DFT results

MgO in Fm-3m, Mg recoil, one 74 eV recoil event along [-1 0.09 0.76] in a 184-atom cell at 0 K, 6-fold coordinated by O, launched 37° from the vector to a bonded neighbour, initial line of flight passing 0.5 Å from the Mg atom 2.9 Å ahead
functional: RPBE on r²SCAN geometries
remark: not checked against measurements
potential energy over the perfect crystal's (at the trajectory's highest frame): 44.80 eV

SiC in P6_3mc, Si recoil, polytype 4H, PKA site: one of the inequivalent sites, coordination: 4 C, cell: 192 atoms, 0 K, recoil angle: ~3° to [0001] and 3° to a bonded neighbor's direction, impact parameter: 0.1 Å to C at 1.9 Å along the recoil axis, recoil energy: 61.6 eV, one trajectory
functional: r²SCAN molecular dynamics
potential energy over the perfect crystal's (at 36.92 fs): 38.89 eV
potential energy over the perfect crystal's (at 56.14 fs): 46.25 eV
potential energy over the perfect crystal's (at 82.6 fs): 36.82 eV
potential energy over the perfect crystal's (at 123.22 fs): 24.68 eV
potential energy over the perfect crystal's (at 183.95 fs): 23.63 eV
potential energy over the perfect crystal's (at 276.5 fs): 21.35 eV

AlF3, Al recoil, α-AlF3 structure, bonded to 6 F, 176-atom supercell at 0 K, recoil about 3° from [10-10] and 40° from the nearest bond direction, passing 1.1 Å from the F atom 1.4 Å ahead, single trajectory at a 81 eV recoil
functional: HSE06 on r²SCAN geometries
remark: not checked against measurements
potential energy over the perfect crystal's (at the trajectory's highest frame): 50.65 eV

Sb2Te3, Te recoil, tetradymite structure, PKA bonded to 3 Sb, 140-atom supercell at 0 K, r2SCAN+rVV10 lattice constants, recoil direction [-1 0.34 0.66 -0.45], 100° off the nearest bond direction, impact parameter 1.7 Å to the Te atom 3.5 Å ahead, single trajectory at a PKA energy of 17.2 eV
functional: PBEsol on r²SCAN geometries
remark: not checked against measurements
potential energy over the perfect crystal's (at the trajectory's highest frame): 11.08 eV

InGaZnO4, O recoil, layered, Ga/Zn ordering, b < a < c, PKA with 1 Ga and 3 In nearest neighbours, 182 atoms at 0 K, fired in the [1 -0.25 -0.31] direction, 65° from the closest bond, track passing 0.7 Å from the O atom 4.5 Å ahead, one simulation of a 13.1 eV kick
functional: r²SCAN molecular dynamics
remark: may be off, as a trajectory didn't conserve energy well; may depend on the k-points and the cell's size
potential energy over the perfect crystal's (at 314.15 fs): 8.32 eV

BN, B recoil, hexagonal BN structure, atom with 3 N neighbours, 192 atoms at 0 K, lattice from r2SCAN+rVV10, recoil direction [-1 0.31 0.69 0.57] (47° from a bond), passing 0.8 Å from the N atom 4.0 Å along the path, one run with a 42.8 eV recoil
functional: r²SCAN molecular dynamics
potential energy over the perfect crystal's (at 257.78 fs): 23.81 eV

GaP in F-43m, P recoil, PKA bonded to 4 Ga, 144-atom supercell, T = 0 K, recoil about 3° off [-1-1-1] and 3° from the direction to a bonded neighbor, impact parameter 0.1 Å with the Ga atom 2.4 Å ahead, single trajectory at a PKA energy of 14.3 eV
functional: HSE06 on r²SCAN geometries
remark: not checked against measurements; the pseudopotentials are a few % off in the closest collision
potential energy over the perfect crystal's (at the trajectory's highest frame): 12.06 eV

MoS2, Mo recoil, 2H structure, 6-fold S coordination, 150 atoms per simulation cell, 0 K, r2SCAN+rVV10 lattice, initial velocity ≈3° from [0001] and 48° from one of the atom's outgoing bond vectors, along a line missing the S 4.7 Å ahead by 0.2 Å, single 15.7 eV recoil event
functional: r²SCAN molecular dynamics
potential energy over the perfect crystal's (at 70.31 fs): 10.16 eV
potential energy over the perfect crystal's (at 101.7 fs): 10.66 eV
potential energy over the perfect crystal's (at 152.68 fs): 12.18 eV
potential energy over the perfect crystal's (at 226.99 fs): 11.55 eV
potential energy over the perfect crystal's (at 343.77 fs): 10.22 eV

AlN in P6_3mc, Al recoil, wurtzite phase, 106 eV PKA bonded to 4 N, 192 atoms, T = 0 K, launched ~3° off [000-1] and 69° off the vector to a bonded neighbor, aimed to miss the N atom 3.1 Å ahead by 0.2 Å, one MD run
functional: r²SCAN
remark: not checked against measurements
potential energy over the perfect crystal's (at the trajectory's highest frame): 72.11 eV

AlSb in F-43m, Al recoil, one 9.95 eV recoil event along [0.27 -0.77 1] in a 144-atom cell at 0 K, 4-fold coordinated by Sb, launched 48° from the vector to a bonded neighbour, initial line of flight passing 1.1 Å from the Al atom 4.2 Å ahead
functional: RPBE on r²SCAN geometries
remark: not checked against measurements
potential energy over the perfect crystal's (at the trajectory's highest frame): 7.20 eV